According to PBEsol on rescaled r2SCAN geometries, the Ni_Cu-H_i pair in Cu (Fm-3m, No. 225) (1.55 Å pair in a 108-site cell, 3 host atoms common to both first shells, H–Cu coordination number 3) (remark: not checked against measurements) has a pair binding energy (positive when binding is favorable) of -0.040 eV.
According to r2SCAN on HSE06 geometries, interstitial Rh in wurtzite GaN (P63mc) (charge +2, spin 1/2, about Cs symmetry, nucleus: Ga with 4 N at 1.82 to 2.07 Å and 1 Rh at 2.29 Å, 2.29 Å from the atom with the most spin) (remark: the isotropic part lacks core polarization; in a test radical the isotropic part was over 25% off the all-electron value) has a gallium-69 contact hyperfine constant of -23.8 MHz and an axial hyperfine coupling constant b of ⁶⁹Ga (with A∥ = a + 2b) of 1.35 MHz.
At the r2SCAN ΔSCF on r2SCAN+rVV10 geometries level, a C atom (bonded to 3 H and N) of intact adsorbed MeNH2 on hydroxylated monoclinic HfO2(-111) surface (2.3 terminal OH/nm², 2.3 bridging OH/nm²) (adsorbate coverage of 0.76 per nm²) (remark: its lab check passed, but had no case like this) shows an EB(C 1s) (adsorbate-free surface E_vac = 0, calibrated to one experimental line) of 291.22 eV.
At the RPBE level, N diffusion along the coincidence interface of Cu(111) with Ta-terminated trigonal Ta2N(0001) (13:9 coincidence cell, rotation angle 13.9°, Ta2N strained by -1.2% and -1.2%) (remark: the same calculation in r2SCAN missed its lab check; an idealized interface; some host atoms leave their sites in the lowest form) shows an energy of the N interstitial relative to the lowest-energy N configuration there of 0.00 eV.
At the r2SCAN+rVV10 on r2SCAN geometries level, one extra Co atom in carbon-doped silicon oxide (SiCOH) with a 1:3 methyl-to-Si ratio (total charge -1, EF halfway between the band edges, sample mean over cells with the metal at each cell's lowest-energy site) (remark: not checked against measurements; the glass is a bond-switching model) shows a formation energy in the Co-rich limit (bulk Co reference) of 5.23 eV and an E_sol (ref. free Co atom) of 0.34 eV.
According to DFT (r2SCAN), an In atom (bonded to 6 O; 3.69 Å from the defect) at interstitial H (charge -1; as a hydroxyl; nearest metals In at 2.7 Å, In at 2.8 Å, In at 2.9 Å, In at 3.2 Å and In at 3.7 Å) in amorphous In2O3 (remark: not checked against measurements; a learned potential made the glass; metals trap two of the electrons, and in HSE06 such forms are almost never as stable as charge +1; without the cell's charged background, about 0.2 eV higher per unit of positive charge; with the core hole its sign may differ) has an In 1s XPS binding energy shift (initial-state approximation) referenced to the mean of all In sites in the defect-free film of -0.38 eV and a defect-induced initial-state shift in the In 1s binding energy of the same atom of 0.19 eV.
According to r2SCAN molecular dynamics, one impact of a neutral 25 eV Ar atom on bare anatase TiO2(101) (normal impact, aimed 0.1 Å from the top Ti atom, perpendicular distances of the path 1.58 Å to O level with the top and 0.10 Å to Ti 0.9 Å below the top, slab temperature 0 K, depth zero at the host's highest atom, positive into the slab, negative above) (remark: one trajectory, not a mean) has an E_kin of the projectile at 1.2 fs of 25.02 eV, an E_kin of the projectile at 7.1 fs of 25.05 eV, an E_kin of the projectile at 13 fs of 24.88 eV, an E_kin of the projectile at 18.9 fs of 23.35 eV, an E_kin of the projectile at 26.3 fs of 11.92 eV and an E_kin of the projectile at 29 fs of 4.68 eV.
According to hybrid DFT (HSE06), Be on Si's site next to P on C's site in 4H-SiC (P63mc) (in its lowest form at each charge) (remark: not checked against measurements) has a formation energy relative to the unstrained crystal at -1.5% hydrostatic volume strain, charge -1, Fermi energy at the valence band edge of 200 meV, a formation energy relative to the unstrained crystal at +1.5% hydrostatic volume strain, charge -1, Fermi energy at the valence band edge of -199 meV, a formation energy at -2% (001) biaxial strain relative to the unstrained crystal, charge state -1, Fermi level at the valence band maximum of 389 meV, a formation energy at +2% (001) biaxial strain relative to the unstrained crystal, charge state -1, Fermi level at the valence band maximum of -565 meV, a change in defect formation energy at -1% strain under uniaxial stress along [100] for charge state -1, most favorable orientation, Fermi level at the VBM of 22 meV and a change in defect formation energy at +1% strain under uniaxial stress along [100] for charge state -1, most favorable orientation, Fermi level at the VBM of -137 meV.
At the RPBE//r2SCAN+rVV10 level, the reaction O-SiMe3* + Ti(OiPr)4 → O-Ti(OiPr)3* + SiMe3(OiPr) (inhibitor's displacement; following O-H* + SiMe3(NMe2) → O-SiMe3* + HNMe2; the grafted Si is bonded to one O of the surface) on alpha-cristobalite SiO2 (101) surface, single silanol coverage 4.9 /nm² (1.63 nm² slab cell) (remark: not checked against measurements) shows an adsorption energy before reaction (negative if bound) of 0.27 eV, an overall reaction energy, from separated reactants to separated products of 0.17 eV, a reaction energy from separated reactants to separated products, best site found of 0.08 eV, a reaction energy from separated reactants to adsorbed products, before desorption of 1.16 eV and a desorption energy of the gaseous product of -0.99 eV.
At the LAK on r2SCAN geometries level, an O atom (bonded to 1 In and 2 Ga; 3.93 Å from the defect) at interstitial H (charge -1; as a hydroxyl; nearest metals Ga at 2.3 Å, Ga at 2.5 Å, In at 2.6 Å, Ga at 2.6 Å and In at 2.9 Å) in amorphous In-Ga oxide (In:Ga = 1:1) (remark: such values missed their lab check; a learned potential made the glass; metals trap two of the electrons, and in HSE06 such forms are almost never as stable as charge +1; includes a lasting rearrangement of the glass) shows an electric quadrupole coupling constant C_Q of the O-17 nucleus of 5.22 MHz.
At the PBEsol ΔSCF on r2SCAN+rVV10 geometries level, a C atom (in CH3S; bonded to 3 H and S) of reacted MeSH (split into CH3S (on Zr) and H (on O)) on pristine monoclinic ZrO2(-111) (adsorbate coverage of 0.75 per nm²) (remark: not checked against measurements; other products may be lower) shows a core-level C 1s binding-energy shift (relative to C bonded to 3 H and S in gaseous MeSH) of -1.56 eV.
According to r2SCAN+rVV10//rev-vdW-DF2, the reaction Ru(PF3)2* → Ru(PF3)* + PF3* on Ru/Si-terminated CsCl-type RuSi(110) precovered with 6.2 P per nm² (simulation cell of 0.97 nm² in the surface plane) (remark: the same calculation in rev-vdW-DF2 missed its lab check on clean surfaces' barriers; the surface itself rearranges; the layer rearranges into a higher form than its reference, and a lower one may exist) has an Ea from the adsorbed reactant of 1.35 eV and an ETS − E(separately adsorbed products) of 1.10 eV.
At the harmonic transition-state theory on RPBE//rev-vdW-DF2 level, the reaction CHCCHCH2CHC* → CCHCH2CHC* + CH* on Pt(111) (remark: the saddle has no imaginary mode on a rigid slab) shows a log10(kf/s⁻¹) at 200 °C of 2.8, a log10(kf/s⁻¹) at 300 °C of 4.6, a log10(kf/s⁻¹) at 400 °C of 5.9 and a base-10 logarithm of the per-site reverse rate constant in s⁻¹ at 300 °C and unit coverages of -2.7.
According to RPBE on rescaled PBEsol geometries, atomic hydrogen adsorbed on the (111) surface of Al (Fm-3m, No. 225) (unreconstructed stepped (332) surface, 13.1 Å wide terraces, close-packed B steps with triangular microfacets, H adsorbed in hcp hollows at the terrace center every 8.5 Å parallel to the step, each bound to 3 terrace Al) (remark: not checked against measurements) has a relative energy ΔE with respect to the most favorable terrace site of 0.15 eV.
At the rev-vdW-DF2 level, freestanding 2H-WS2 (monolayer, 4% biaxial tensile strain) with one adsorbed W atom (remark: a further charge may be stable) shows a favored charge state with the Fermi energy at the gap centre of 0.00 e.
According to rev-vdW-DF2, an ordered monolayer of the amine C12H27N (R-NH2 → RNH2*, R = dodecyl) on bare ZrN(100) (3.18 molecules per nm², 1 per cell) (remark: this kind of calculation missed its lab check; such changes were mostly too negative; its size may be too small, as electrons can leak through the layer) has a work function shift relative to the uncoated surface of -1.12 eV.